compound; symmetry; theory; result
CsRbCa2Sb2; P4mm; PET-MAD-S 1.6 (machine-learned potential); "Voigt–Reuss–Hill shear modulus 10.66 GPa; aggregate Young's modulus Y (VRH) 26.74 GPa; elastic stiffness c11 40.26 GPa; elastic stiffness c12 3.46 GPa; elastic stiffness c13 12.44 GPa; elastic stiffness c33 26.71 GPa"
In3AlAs2Bi2; Fmm2; PET-OMAD-S (machine-learned potential); "Voigt–Reuss–Hill shear modulus 18.24 GPa; aggregate Young's modulus Y (VRH) 48.16 GPa; Poisson's ratio from the Hill-averaged bulk and shear moduli 0.320; speed of sound (longitudinal, polycrystalline) 3.325 km s⁻¹; shear sound speed (polycrystalline) 1.710 km s⁻¹; Debye temperature from elastic wave velocities 181.0 K"
Pb4Cd2SeTe5; P3m1; PET-OMat-S (machine-learned potential); "Voigt–Reuss–Hill shear modulus 9.50 GPa; aggregate Young's modulus Y (VRH) 26.46 GPa; elastic stiffness c11 50.64 GPa; elastic stiffness c12 39.71 GPa; elastic stiffness c13 32.54 GPa; elastic stiffness c33 59.12 GPa"
TiV2C2; Immm; PET-OMAD-S (machine-learned potential); "Voigt–Reuss–Hill shear modulus 143.0 GPa; aggregate Young's modulus Y (VRH) 348.2 GPa; Poisson's ratio from the Hill-averaged bulk and shear moduli 0.217; speed of sound (longitudinal, polycrystalline) 8.606 km s⁻¹; shear sound speed (polycrystalline) 5.172 km s⁻¹; Debye temperature from elastic wave velocities 770.6 K"